Computed values

Task: estimate the r2SCAN+rVV10 result for C$_6$H$_{11}$NO$_2$ (P$\bar{1}$).
Answer: bulk elastic modulus 17 GPa